Relaxed structures from a DFT study of Pt on Mg's site in MgZn3Se4 (P-43m)

They can include metastable forms and reference structures, such as a clean host or a free molecule. Learned potentials proposed many of the starting structures, and made any amorphous part.

A periodic cell (Mg11PtSe48Zn36, charge -1, atomic moments summing to 0.8 μB), relaxed in r2SCAN:
96
Lattice="5.7376 11.4751 5.7376 5.7376 5.7376 -11.4751 -5.7376 11.4751 -5.7376" pbc="T T T"
Pt 0.165 17.048 -16.628
Se 1.465 15.747 -12.967
Se 4.255 24.411 -12.956
Zn 2.858 14.357 -11.505
Mg 0.001 17.219 -11.511
Zn 2.872 20.087 -11.493
Mg 5.726 22.957 -11.473
Se 4.26 10.007 -10.034
Se 1.47 12.954 -10.027
Se -1.468 15.758 -10.032
Se 4.253 15.755 -10.024
Se 1.459 18.691 -10.022
Se 7.193 18.699 -9.998
Se 4.245 21.493 -10.009
Zn 5.768 8.586 -8.696
Zn 5.732 25.839 -8.659
Zn 2.869 11.469 -8.634
Zn 0.005 14.358 -8.637
Zn 5.722 14.358 -8.623
Zn 2.862 17.227 -8.617
Zn 5.724 20.098 -8.611
Zn 8.59 22.941 -8.603
Zn 2.855 22.962 -8.599
Zn -2.961 11.477 -8.516
Zn 8.657 17.305 -8.539
Se 4.284 7.201 -7.265
Se 1.469 10.011 -7.223
Se 7.206 10.001 -7.236
Se 4.259 12.944 -7.222
Se -1.448 12.964 -7.229
Se 1.462 15.765 -7.21
Se 7.178 15.759 -7.24
Se 4.248 18.7 -7.198
Se 1.45 21.486 -7.202
Se 7.179 21.491 -7.198
Se 4.254 24.416 -7.195
Se 10.081 18.614 -7.109
Zn 2.88 8.59 -5.78
Mg 5.717 11.447 -5.765
Zn 2.863 14.348 -5.752
Zn 8.515 14.285 -5.802
Zn -2.804 14.433 -5.804
Zn 8.644 20.041 -5.816
Mg -0.006 11.476 -5.748
Mg 5.732 17.218 -5.742
Mg 0.034 17.274 -5.724
Zn 2.863 20.115 -5.711
Mg 5.703 22.948 -5.722
Se 1.474 7.207 -4.295
Se -1.452 10.001 -4.271
Se 4.251 9.996 -4.283
Se 1.465 12.948 -4.28
Se 7.148 12.911 -4.269
Se -4.109 13.038 -4.311
Se 9.905 15.596 -4.308
Se 4.254 15.749 -4.27
Se -1.422 15.788 -4.278
Se 7.197 18.701 -4.291
Se 1.459 18.749 -4.221
Se 4.228 21.51 -4.216
Zn 2.867 5.748 -2.885
Zn 0.007 8.602 -2.883
Zn 5.73 8.609 -2.874
Zn -2.879 11.478 -2.91
Zn 2.856 11.47 -2.873
Zn -0.003 14.347 -2.87
Zn 5.715 14.337 -2.858
Zn 2.858 17.229 -2.872
Zn 8.624 17.196 -2.944
Zn 5.722 20.077 -2.881
Zn 0.006 20.179 -2.766
Se 1.468 4.296 -1.504
Se -1.463 7.208 -1.478
Se 4.266 7.22 -1.466
Se 1.47 10.001 -1.464
Se -1.453 12.947 -1.463
Se 4.248 12.936 -1.459
Se 7.207 15.744 -1.487
Se 1.462 15.755 -1.473
Se 4.254 18.692 -1.459
Se 1.372 21.59 -1.284
Mg 0.003 5.734 -0.011
Zn 2.888 8.634 0.026
Mg 0.011 11.488 0.006
Mg 5.734 11.484 0.029
Zn 8.582 14.327 0.007
Zn 2.851 14.356 0.01
Mg 5.726 17.202 -0.009
Zn 2.829 20.112 -0.003
Se 1.461 7.215 1.457
Se 4.264 10.032 1.5
Se 7.184 12.959 1.496
Se 4.258 15.751 1.471
Se 1.47 18.664 1.467
Zn 2.872 5.739 2.847
Zn 5.656 14.298 2.936

A periodic cell (Mg5PtSe24Zn18, charge +3, net moment 1 μB), relaxed in HSE06:
48
Lattice="-5.7376 -5.7376 5.7376 -5.7376 5.7376 5.7376 -5.7376 0 -11.4751" pbc="T T T"
Se -7.228 1.497 -7.162
Zn -8.548 -2.837 -5.839
Mg -5.758 0.008 -5.674
Zn -8.554 2.873 -5.619
Se -10.105 -4.393 -4.397
Se -12.932 -1.471 -4.271
Se -7.254 -1.509 -4.276
Se -10.012 1.478 -4.283
Zn -14.238 0.124 -2.973
Zn -2.944 -0.125 -2.924
Zn -8.604 -0.007 -2.864
Zn -11.359 2.898 -2.861
Zn -11.547 -2.862 -2.834
Zn -5.727 2.837 -2.836
Se -7.234 -4.275 -1.514
Se -9.993 -1.531 -1.511
Se -4.343 -1.451 -1.463
Se -12.889 1.514 -1.521
Se -7.218 1.456 -1.468
Se -15.721 -1.31 -1.442
Se -10.02 4.31 -1.432
Zn -8.605 -2.903 -0.003
Mg -11.415 0.004 -0.049
Mg -5.797 0 0.043
Zn -8.604 2.848 -0.004
Se -1.484 -1.297 1.434
Se -7.19 4.311 1.427
Se -9.978 -4.275 1.508
Se -7.217 -1.534 1.509
Se -12.868 -1.449 1.456
Se -9.989 1.456 1.462
Se -4.323 1.511 1.511
Zn -5.661 -2.862 2.828
Zn -11.482 2.836 2.829
Zn -5.851 2.893 2.847
Zn -14.265 -0.127 2.918
Zn -8.606 -0.008 2.858
Zn -2.967 0.127 2.962
Se -9.961 -1.504 4.27
Se -4.277 -1.471 4.264
Se -7.198 1.478 4.277
Se -7.118 -4.389 4.399
Zn -8.648 2.88 5.613
Mg -11.452 0.012 5.671
Mg -5.736 0.013 5.734
Pt -5.734 5.656 5.728
Zn -8.665 -2.835 5.831
Se -9.977 1.501 7.16

A periodic cell (Mg5PtSe24Zn18, charge +2, net moment 2 μB), relaxed in HSE06:
48
Lattice="-5.7376 -5.7376 5.7376 -5.7376 5.7376 5.7376 -5.7376 0 -11.4751" pbc="T T T"
Se -7.252 1.512 -7.162
Zn -8.58 -2.892 -5.798
Mg -5.783 0.002 -5.704
Zn -8.599 2.927 -5.658
Se -10.027 -4.418 -4.286
Se -12.93 -1.496 -4.278
Se -7.253 -1.515 -4.279
Se -10.017 1.491 -4.289
Zn -2.954 -0.104 -2.956
Zn -8.611 -0.004 -2.88
Zn -11.387 2.921 -2.875
Zn -11.519 -2.892 -2.845
Zn -5.728 2.843 -2.849
Se -7.199 -4.274 -1.474
Se -9.998 -1.517 -1.509
Se -4.328 -1.45 -1.471
Se -15.759 -1.295 -1.451
Se -12.893 1.508 -1.521
Se -7.215 1.45 -1.476
Se -10.015 4.296 -1.424
Zn -8.605 -2.891 -0.004
Mg -11.427 0.003 -0.041
Mg -5.784 -0.001 0.036
Zn -8.603 2.838 -0.005
Se -1.451 -1.288 1.445
Se -7.194 4.296 1.418
Se -10.011 -4.275 1.468
Se -7.213 -1.52 1.506
Se -12.882 -1.448 1.464
Se -9.992 1.452 1.469
Se -4.32 1.505 1.511
Zn -5.691 -2.894 2.84
Zn -11.481 2.841 2.841
Zn -14.254 -0.103 2.948
Zn -8.598 -0.004 2.874
Zn -5.819 2.92 2.864
Zn -2.954 0.096 2.95
Se -7.191 -4.418 4.286
Se -9.96 -1.511 4.274
Se -4.28 -1.497 4.272
Se -7.191 1.491 4.281
Zn -8.606 2.927 5.648
Pt -5.737 -5.716 5.735
Mg -11.428 0.005 5.7
Mg -5.736 0.004 5.735
Zn -8.63 -2.891 5.789
Se -9.955 1.514 7.159
Zn -8.517 0.092 8.517

A periodic cell (Mg5PtSe24Zn18, charge +1, net moment 3 μB), relaxed in HSE06:
48
Lattice="-5.7376 -5.7376 5.7376 -5.7376 5.7376 5.7376 -5.7376 0 -11.4751" pbc="T T T"
Zn -8.61 0.047 -8.6
Se -7.217 1.487 -7.188
Zn -8.593 -2.859 -5.781
Mg -5.747 0.006 -5.716
Zn -8.604 2.877 -5.691
Se -10.044 -4.302 -4.313
Se -7.222 -1.485 -4.276
Se -10.007 1.46 -4.275
Zn -11.508 -2.862 -2.86
Zn -8.6 -0.008 -2.866
Zn -2.88 -0.042 -2.879
Zn -11.422 2.878 -2.871
Zn -5.734 2.857 -2.861
Se -7.216 -4.276 -1.491
Se -10.003 -1.492 -1.484
Se -4.292 -1.459 -1.466
Se -12.926 1.488 -1.492
Se -7.206 1.462 -1.466
Se -10.013 4.287 -1.455
Zn -8.604 -2.886 -0.004
Mg -11.457 0.002 -0.023
Mg -5.753 0.002 0.018
Zn -8.604 2.863 -0.004
Se -1.433 -1.422 1.429
Se -7.197 4.286 1.449
Se -9.993 -4.276 1.484
Se -12.918 -1.46 1.46
Se -7.207 -1.493 1.478
Se -10.002 1.462 1.46
Se -4.284 1.488 1.485
Zn -5.7 -2.862 2.852
Zn -14.328 -0.042 2.871
Zn -8.61 -0.008 2.859
Zn -11.475 2.857 2.853
Zn -5.787 2.878 2.865
Se -7.165 -4.302 4.306
Se -9.989 -1.485 4.27
Se -4.257 -1.457 4.252
Se -7.202 1.459 4.268
Pt -5.738 -5.73 5.737
Mg -11.464 0.005 5.711
Mg -5.737 -0.003 5.735
Zn -8.606 2.876 5.683
Zn -8.616 -2.86 5.773
Se -7.216 -1.457 7.217
Se -9.992 1.487 7.182
Zn -8.598 0.048 8.592
Se -10.043 -1.418 10.043

A periodic cell (Mg5PtSe24Zn18, net moment 2 μB), relaxed in HSE06:
48
Lattice="-5.7376 -5.7376 5.7376 -5.7376 5.7376 5.7376 -5.7376 0 -11.4751" pbc="T T T"
Zn -8.683 0.057 -8.528
Se -7.209 1.488 -7.181
Zn -8.649 -2.92 -5.752
Mg -5.752 0.001 -5.715
Zn -8.6 2.931 -5.742
Se -10.099 -4.382 -4.366
Se -12.901 -1.476 -4.309
Se -7.246 -1.489 -4.288
Se -10.015 1.525 -4.281
Zn -11.477 -2.922 -2.912
Zn -5.748 -2.868 -2.885
Zn -8.623 0.013 -2.889
Zn -11.481 2.938 -2.879
Zn -2.844 0 -2.845
Se -15.646 -1.386 -1.559
Se -7.218 -4.273 -1.489
Se -10.01 -1.493 -1.504
Se -4.295 -1.448 -1.478
Se -12.917 1.492 -1.486
Se -7.207 1.461 -1.469
Se -10.007 4.295 -1.453
Zn -8.606 -2.868 -0.003
Mg -11.459 -0.003 -0.029
Mg -5.754 -0.006 0.024
Zn -8.605 2.871 -0.004
Se -7.204 4.296 1.449
Se -9.994 -4.273 1.484
Se -7.201 -1.496 1.501
Se -12.916 -1.447 1.473
Se -1.555 -1.374 1.544
Se -10.003 1.462 1.463
Se -4.293 1.489 1.478
Zn -14.367 -0.001 2.84
Zn -11.462 -2.867 2.879
Zn -5.733 -2.924 2.908
Zn -8.588 0.013 2.884
Zn -5.73 2.934 2.869
Se -9.967 -1.487 4.283
Se -4.307 -1.475 4.301
Se -7.195 1.525 4.276
Se -7.114 -4.381 4.363
Zn -8.563 -2.919 5.745
Mg -11.46 0.004 5.712
Mg -5.736 0.044 5.734
Zn -8.606 2.935 5.737
Pt -5.729 5.472 5.727
Se -9.999 1.491 7.176
Zn -8.523 0.058 8.517

A periodic cell (Mg5PtSe24Zn18, charge -1, net moment 1 μB), relaxed in HSE06 with forces of up to 0.16 eV/Å left:
48
Lattice="-5.7376 -5.7376 5.7376 -5.7376 5.7376 5.7376 -5.7376 0 -11.4751" pbc="T T T"
Se -7.236 1.48 -7.201
Mg -5.776 -0.005 -5.767
Zn -8.641 2.949 -5.781
Zn -8.653 -2.96 -5.715
Se -7.224 -1.479 -4.29
Se -10.021 1.515 -4.29
Se -9.991 -4.385 -4.247
Zn -11.448 -2.952 -2.911
Zn -5.748 -2.861 -2.865
Zn -14.294 -0.025 -2.91
Zn -8.626 0.012 -2.9
Zn -2.899 -0.004 -2.914
Zn -11.518 2.948 -2.918
Se -10.021 -1.464 -1.488
Se -4.282 -1.456 -1.474
Se -12.921 1.478 -1.49
Se -7.201 1.46 -1.48
Se -10.008 4.265 -1.455
Se -7.171 -4.267 -1.424
Zn -8.607 -2.842 -0.002
Mg -11.477 0.009 -0.015
Mg -5.738 0.003 0.011
Zn -8.604 2.859 -0.003
Se -10.042 -4.267 1.42
Se -12.931 -1.455 1.468
Se -7.193 -1.469 1.488
Se -1.464 -1.331 1.46
Se -10.009 1.461 1.476
Se -4.29 1.471 1.479
Se -7.202 4.267 1.452
Zn -5.763 -2.958 2.911
Zn -11.464 -2.859 2.86
Zn -14.313 -0.004 2.909
Zn -8.585 0.012 2.896
Zn -2.911 -0.025 2.897
Zn -5.691 2.942 2.904
Se -7.226 -4.387 4.249
Se -9.99 -1.476 4.287
Se -4.305 -1.513 4.302
Se -7.188 1.516 4.283
Pt -5.725 -5.702 5.724
Zn -8.563 -2.957 5.71
Mg -5.734 0.013 5.732
Mg -11.435 0.001 5.766
Zn -8.562 2.956 5.774
Se -7.163 -1.511 7.163
Se -9.97 1.486 7.197
Se -9.994 -1.35 9.993

A periodic cell (Mg5PtSe24Zn18, charge -2), relaxed in HSE06:
48
Lattice="-5.7376 -5.7376 5.7376 -5.7376 5.7376 5.7376 -5.7376 0 -11.4751" pbc="T T T"
Se -7.037 -1.256 -10.155
Zn -8.508 -0.006 -8.699
Se -7.239 1.466 -7.154
Zn -9.438 -3.502 -6.3
Zn -8.696 2.916 -5.782
Pt -11.28 -5.036 -5.697
Mg -11.448 0.017 -5.739
Mg -5.812 -0.018 -5.655
Se -7.291 -1.488 -4.283
Se -10.033 1.499 -4.241
Se -9.848 -4.216 -3.946
Zn -5.818 -2.754 -2.858
Zn -8.582 -0.011 -2.882
Zn -2.848 0.001 -2.878
Zn -11.57 2.97 -2.939
Zn -11.504 -2.895 -2.827
Se -13.008 1.497 -1.523
Se -7.208 1.511 -1.459
Se -7.175 -4.245 -1.387
Se -15.806 -1.362 -1.403
Se -10.08 -1.363 -1.419
Se -4.252 -1.442 -1.448
Se -10.067 4.231 -1.38
Zn -8.661 -2.813 -0.034
Mg -11.571 0.1 0.033
Mg -5.707 0.063 -0.023
Zn -8.62 2.859 0.045
Se -7.254 -1.367 1.392
Se -4.236 1.503 1.439
Se -10.011 -4.251 1.455
Se -12.96 -1.464 1.48
Se -10.06 1.508 1.522
Se -7.173 4.264 1.466
Zn -5.799 -2.805 2.764
Zn -11.461 -2.839 2.861
Zn -8.617 0.054 2.894
Zn -5.638 2.918 2.919
Zn -14.321 -0.094 3.01
Se -4.324 -1.374 4.138
Se -7.174 -4.252 4.163
Se -10 -1.439 4.286
Se -7.179 1.503 4.28
Zn -8.515 -2.912 5.682
Mg -11.431 0.039 5.788
Zn -8.499 2.984 5.796
Se -7.168 -1.484 7.168
Se -9.947 1.519 7.198
Zn -8.606 -0.093 8.602

A periodic cell (Mg5PtSe24Zn18, charge +4), relaxed in HSE06:
48
Lattice="-5.7376 -5.7376 5.7376 -5.7376 5.7376 5.7376 -5.7376 0 -11.4751" pbc="T T T"
Zn -8.666 0.139 -8.542
Se -7.231 1.501 -7.159
Zn -8.508 -2.79 -5.856
Mg -5.762 0.007 -5.671
Zn -8.559 2.841 -5.582
Se -10.09 -4.359 -4.362
Se -7.24 -1.509 -4.259
Se -10.008 1.435 -4.277
Se -12.965 -1.456 -4.241
Zn -2.974 -0.146 -2.957
Zn -11.574 -2.804 -2.785
Zn -8.585 -0.018 -2.847
Zn -11.308 2.839 -2.827
Zn -5.734 2.828 -2.844
Se -7.225 -4.276 -1.509
Se -9.978 -1.527 -1.498
Se -4.336 -1.45 -1.455
Se -12.897 1.504 -1.509
Se -7.218 1.465 -1.469
Se -15.851 -1.329 -1.351
Se -10.024 4.312 -1.43
Zn -8.603 -2.919 -0.004
Mg -11.407 0.002 -0.041
Mg -5.802 0.005 0.034
Zn -8.605 2.846 -0.006
Se -12.874 -1.451 1.447
Se -1.377 -1.347 1.358
Se -7.187 4.311 1.423
Se -9.982 -4.274 1.5
Se -7.228 -1.526 1.49
Se -9.988 1.463 1.461
Se -4.315 1.504 1.505
Zn -5.634 -2.802 2.774
Zn -8.623 -0.019 2.838
Zn -11.473 2.828 2.835
Zn -5.9 2.842 2.821
Zn -14.234 -0.149 2.95
Se -4.245 -1.46 4.235
Se -9.968 -1.51 4.25
Se -7.201 1.435 4.27
Se -7.118 -4.359 4.354
Zn -8.651 2.84 5.573
Pt -5.747 -5.688 5.746
Mg -11.447 0.003 5.665
Mg -5.737 -0.015 5.735
Zn -8.697 -2.794 5.848
Se -9.98 1.5 7.155
Zn -8.539 0.142 8.533

A periodic cell (Mg5PtSe24Zn18, charge +2), relaxed in HSE06:
48
Lattice="-5.7376 -5.7376 5.7376 -5.7376 5.7376 5.7376 -5.7376 0 -11.4751" pbc="T T T"
Se -7.239 1.508 -7.153
Zn -8.605 -2.907 -5.824
Mg -5.769 0.008 -5.676
Zn -8.574 2.939 -5.67
Se -10.147 -4.461 -4.437
Se -12.885 -1.487 -4.319
Se -7.277 -1.522 -4.295
Se -10.016 1.535 -4.286
Zn -11.53 -2.923 -2.885
Zn -2.904 -0.095 -2.887
Zn -8.622 0.002 -2.888
Zn -11.417 2.965 -2.883
Zn -5.72 2.849 -2.833
Se -15.622 -1.259 -1.555
Se -7.237 -4.279 -1.516
Se -10.004 -1.541 -1.534
Se -4.344 -1.443 -1.469
Se -7.218 1.449 -1.47
Se -12.883 1.52 -1.535
Se -10.019 4.313 -1.428
Mg -11.421 0.003 -0.062
Zn -8.606 -2.89 -0.002
Zn -8.605 2.852 -0.004
Mg -5.793 -0.002 0.057
Se -7.194 4.316 1.423
Se -9.976 -4.278 1.512
Se -7.207 -1.544 1.533
Se -12.868 -1.439 1.465
Se -1.575 -1.236 1.536
Se -9.991 1.45 1.465
Se -4.331 1.519 1.524
Zn -11.491 2.846 2.828
Zn -5.677 -2.922 2.879
Zn -14.309 -0.096 2.885
Zn -8.59 0.003 2.884
Zn -5.799 2.957 2.869
Zn -3.017 0.119 3.017
Se -9.939 -1.517 4.291
Se -4.32 -1.483 4.308
Se -7.196 1.535 4.283
Se -7.071 -4.459 4.437
Mg -11.442 0.014 5.675
Mg -5.735 0.059 5.733
Zn -8.628 2.947 5.671
Pt -5.726 5.449 5.721
Zn -8.608 -2.906 5.814
Se -9.966 1.509 7.152
Zn -8.447 0.112 8.444

A periodic cell (Mg5PtSe24Zn18), relaxed in HSE06:
48
Lattice="-5.7376 -5.7376 5.7376 -5.7376 5.7376 5.7376 -5.7376 0 -11.4751" pbc="T T T"
Se -7.283 1.524 -7.171
Mg -5.824 -0.006 -5.754
Zn -8.649 -3.01 -5.731
Zn -8.645 3.026 -5.744
Se -12.878 -1.554 -4.333
Se -7.268 -1.519 -4.296
Se -10.031 1.557 -4.305
Se -9.959 -4.515 -4.219
Zn -2.973 -0.067 -2.991
Zn -14.201 0.041 -2.996
Zn -11.453 -3 -2.911
Zn -8.639 0.017 -2.918
Zn -5.716 2.857 -2.86
Zn -11.482 3.016 -2.923
Se -10.012 -1.505 -1.528
Se -4.327 -1.446 -1.484
Se -15.687 -1.206 -1.522
Se -7.21 1.44 -1.486
Se -12.88 1.512 -1.53
Se -7.154 -4.269 -1.413
Se -10.008 4.276 -1.415
Zn -8.606 -2.855 -0.003
Mg -11.446 0.003 -0.048
Mg -5.767 0 0.044
Zn -8.604 2.825 -0.003
Se -10.058 -4.27 1.407
Se -7.203 4.277 1.41
Se -7.2 -1.508 1.525
Se -12.884 -1.446 1.479
Se -1.518 -1.199 1.512
Se -10 1.441 1.481
Se -4.33 1.511 1.52
Zn -5.755 -3.002 2.904
Zn -8.572 0.017 2.912
Zn -11.494 2.856 2.854
Zn -5.727 3.014 2.913
Zn -14.238 -0.067 2.985
Zn -3.008 0.044 2.987
Se -7.253 -4.515 4.215
Se -4.33 -1.555 4.325
Se -9.945 -1.517 4.291
Se -7.178 1.558 4.297
Pt -5.734 -5.732 5.733
Zn -8.561 -3.008 5.722
Mg -5.736 0.026 5.734
Zn -8.56 3.029 5.735
Mg -11.388 -0.004 5.75
Se -9.923 1.526 7.165

A periodic cell (Mg5PtSe24Zn18, charge +1, net moment 1 μB), relaxed in HSE06:
48
Lattice="-5.7376 -5.7376 5.7376 -5.7376 5.7376 5.7376 -5.7376 0 -11.4751" pbc="T T T"
Zn -8.751 0.111 -8.455
Se -7.242 1.525 -7.155
Zn -8.633 -2.949 -5.773
Mg -5.78 0.009 -5.701
Mg -11.466 0.058 -5.74
Zn -8.595 2.991 -5.706
Pt -11.463 5.454 -5.745
Se -10.083 -4.479 -4.355
Se -12.874 -1.505 -4.325
Se -7.268 -1.514 -4.295
Se -10.015 1.558 -4.291
Zn -14.179 0.102 -3.027
Zn -11.483 -2.949 -2.901
Zn -8.622 0.017 -2.9
Zn -2.898 -0.049 -2.901
Zn -11.44 2.99 -2.884
Se -15.626 -1.253 -1.571
Se -7.201 -4.269 -1.479
Se -10.001 -1.517 -1.529
Se -4.325 -1.431 -1.478
Se -12.88 1.522 -1.522
Se -7.209 1.456 -1.474
Se -10.004 4.311 -1.423
Mg -11.424 0.006 -0.051
Zn -8.599 -2.871 -0.001
Mg -5.776 0.002 0.049
Zn -8.599 2.857 -0.002
Se -7.196 4.313 1.42
Se -9.999 -4.269 1.477
Se -7.197 -1.521 1.531
Se -12.874 -1.429 1.477
Se -9.987 1.457 1.472
Se -4.321 1.52 1.515
Se -1.566 -1.238 1.561
Zn -11.485 2.861 2.842
Zn -11.45 -2.875 2.894
Zn -5.71 -2.95 2.9
Zn -14.301 -0.049 2.9
Zn -8.576 0.017 2.897
Zn -5.761 2.987 2.875
Se -9.932 -1.511 4.294
Se -4.319 -1.502 4.319
Se -7.182 1.558 4.289
Se -7.119 -4.479 4.355
Mg -11.419 0.012 5.702
Zn -8.598 2.993 5.705
Zn -8.567 -2.948 5.768
Se -9.951 1.525 7.155

A periodic cell (Mg5PtSe24Zn18, charge +4), relaxed in DD-RSH-CAM:
48
Lattice="-5.7376 -5.7376 5.7376 -5.7376 5.7376 5.7376 -5.7376 0 -11.4751" pbc="T T T"
Zn -8.671 0.142 -8.536
Se -7.224 1.491 -7.15
Zn -8.499 -2.788 -5.861
Mg -5.763 0.009 -5.664
Zn -8.553 2.834 -5.574
Se -10.097 -4.368 -4.368
Se -12.957 -1.454 -4.251
Se -7.233 -1.501 -4.262
Se -10.017 1.424 -4.286
Zn -2.98 -0.154 -2.963
Zn -11.579 -2.801 -2.777
Zn -8.585 -0.013 -2.847
Zn -11.3 2.832 -2.82
Zn -5.736 2.831 -2.846
Se -7.218 -4.279 -1.503
Se -9.981 -1.519 -1.492
Se -12.888 1.491 -1.501
Se -7.214 1.463 -1.462
Se -4.346 -1.439 -1.442
Se -10.036 4.324 -1.419
Se -15.865 -1.321 -1.34
Zn -8.603 -2.919 -0.004
Mg -11.399 0.004 -0.04
Mg -5.811 0.007 0.033
Zn -8.605 2.852 -0.006
Se -1.365 -1.342 1.349
Se -12.864 -1.44 1.435
Se -7.175 4.324 1.412
Se -9.989 -4.277 1.494
Se -7.224 -1.519 1.483
Se -9.993 1.462 1.454
Se -4.323 1.493 1.497
Zn -5.628 -2.798 2.766
Zn -8.622 -0.015 2.838
Zn -11.471 2.831 2.836
Zn -5.908 2.836 2.814
Zn -14.228 -0.157 2.956
Se -4.253 -1.457 4.245
Se -9.975 -1.502 4.254
Se -7.192 1.424 4.278
Se -7.109 -4.369 4.36
Zn -8.657 2.833 5.564
Pt -5.748 -5.686 5.747
Mg -11.446 0.005 5.657
Mg -5.737 -0.018 5.735
Zn -8.705 -2.792 5.852
Se -9.987 1.489 7.146
Zn -8.534 0.145 8.527

A periodic cell (Mg5PtSe24Zn18, charge +3, net moment 1 μB), relaxed in DD-RSH-CAM:
48
Lattice="-5.7376 -5.7376 5.7376 -5.7376 5.7376 5.7376 -5.7376 0 -11.4751" pbc="T T T"
Se -7.219 1.487 -7.15
Zn -8.543 -2.838 -5.844
Mg -5.757 0.007 -5.666
Zn -8.551 2.872 -5.616
Se -10.122 -4.406 -4.41
Se -12.922 -1.468 -4.282
Se -7.249 -1.503 -4.28
Se -10.02 1.471 -4.291
Zn -2.945 -0.13 -2.925
Zn -8.606 -0.004 -2.865
Zn -11.356 2.897 -2.857
Zn -11.553 -2.86 -2.828
Zn -5.728 2.839 -2.836
Se -7.228 -4.28 -1.51
Se -9.997 -1.525 -1.507
Se -4.353 -1.442 -1.454
Se -12.878 1.504 -1.514
Se -7.213 1.452 -1.461
Se -15.718 -1.301 -1.446
Se -10.03 4.32 -1.422
Zn -8.605 -2.904 -0.003
Mg -11.408 0.004 -0.049
Mg -5.804 -0.001 0.042
Zn -8.604 2.852 -0.004
Se -12.858 -1.44 1.446
Se -1.485 -1.284 1.437
Se -7.18 4.322 1.417
Se -9.984 -4.28 1.504
Se -7.213 -1.529 1.504
Se -9.994 1.452 1.455
Se -4.335 1.501 1.503
Zn -5.656 -2.861 2.823
Zn -11.482 2.837 2.829
Zn -5.853 2.893 2.844
Zn -14.264 -0.132 2.92
Zn -8.604 -0.005 2.86
Zn -2.977 0.138 2.974
Se -9.966 -1.498 4.275
Se -4.286 -1.469 4.273
Se -7.189 1.471 4.285
Se -7.102 -4.402 4.414
Zn -8.651 2.878 5.609
Mg -11.453 0.013 5.664
Mg -5.736 0.011 5.734
Pt -5.733 5.639 5.728
Zn -8.671 -2.835 5.837
Se -9.985 1.492 7.148
Zn -8.491 0.133 8.491

A periodic cell (Mg5PtSe24Zn18, charge +2, net moment 2 μB), relaxed in DD-RSH-CAM:
48
Lattice="-5.7376 -5.7376 5.7376 -5.7376 5.7376 5.7376 -5.7376 0 -11.4751" pbc="T T T"
Se -7.246 1.504 -7.153
Zn -8.579 -2.895 -5.799
Mg -5.785 0.002 -5.701
Zn -8.599 2.928 -5.656
Se -10.03 -4.432 -4.288
Se -12.921 -1.494 -4.288
Se -7.248 -1.508 -4.286
Se -10.025 1.484 -4.297
Zn -2.96 -0.109 -2.962
Zn -8.612 -0.001 -2.882
Zn -11.385 2.922 -2.874
Zn -11.519 -2.894 -2.843
Zn -5.727 2.844 -2.849
Se -7.191 -4.279 -1.466
Se -10.004 -1.509 -1.504
Se -4.338 -1.442 -1.462
Se -7.209 1.444 -1.47
Se -12.883 1.5 -1.515
Se -15.763 -1.284 -1.448
Se -10.024 4.304 -1.414
Zn -8.606 -2.89 -0.004
Mg -11.424 0.004 -0.041
Mg -5.788 -0.001 0.036
Zn -8.603 2.839 -0.005
Se -1.447 -1.276 1.441
Se -7.185 4.304 1.408
Se -10.02 -4.28 1.46
Se -7.207 -1.513 1.501
Se -12.872 -1.441 1.455
Se -9.997 1.446 1.463
Se -4.33 1.497 1.504
Zn -5.691 -2.896 2.839
Zn -11.481 2.842 2.841
Zn -8.597 -0.001 2.875
Zn -5.82 2.921 2.864
Zn -14.249 -0.108 2.954
Zn -2.961 0.102 2.957
Se -7.189 -4.432 4.29
Se -9.965 -1.504 4.28
Se -4.288 -1.495 4.28
Se -7.182 1.484 4.289
Zn -8.607 2.928 5.645
Pt -5.737 -5.717 5.736
Mg -11.426 0.006 5.697
Mg -5.736 0.001 5.735
Zn -8.632 -2.893 5.79
Se -9.96 1.507 7.15
Zn -8.511 0.096 8.511

A periodic cell (Mg5PtSe24Zn18, charge +1, net moment 3 μB), relaxed in DD-RSH-CAM:
48
Lattice="-5.7376 -5.7376 5.7376 -5.7376 5.7376 5.7376 -5.7376 0 -11.4751" pbc="T T T"
Zn -8.612 0.049 -8.598
Se -7.21 1.479 -7.18
Zn -8.591 -2.858 -5.782
Mg -5.746 0.006 -5.715
Zn -8.602 2.875 -5.69
Se -10.047 -4.306 -4.316
Se -7.214 -1.478 -4.283
Se -10.014 1.451 -4.282
Zn -11.509 -2.861 -2.857
Zn -8.6 -0.007 -2.866
Zn -2.881 -0.042 -2.881
Zn -11.42 2.876 -2.869
Zn -5.734 2.857 -2.861
Se -7.208 -4.283 -1.484
Se -10.009 -1.485 -1.477
Se -4.299 -1.451 -1.459
Se -12.918 1.48 -1.484
Se -7.2 1.456 -1.46
Se -10.02 4.295 -1.448
Zn -8.604 -2.886 -0.004
Mg -11.456 0.002 -0.022
Mg -5.755 0.002 0.017
Zn -8.605 2.864 -0.004
Se -1.429 -1.419 1.425
Se -7.19 4.294 1.442
Se -10.001 -4.282 1.477
Se -12.911 -1.453 1.452
Se -7.201 -1.486 1.471
Se -10.009 1.457 1.453
Se -4.292 1.479 1.478
Zn -5.699 -2.86 2.85
Zn -14.327 -0.042 2.873
Zn -8.61 -0.007 2.859
Zn -11.475 2.858 2.854
Zn -5.788 2.877 2.863
Se -7.162 -4.306 4.309
Se -9.996 -1.477 4.277
Se -4.265 -1.451 4.26
Se -7.195 1.451 4.275
Pt -5.738 -5.73 5.737
Mg -11.464 0.005 5.71
Mg -5.737 -0.004 5.735
Zn -8.608 2.874 5.681
Zn -8.619 -2.859 5.773
Se -7.209 -1.451 7.21
Se -9.999 1.479 7.174
Zn -8.597 0.05 8.59
Se -10.047 -1.415 10.047
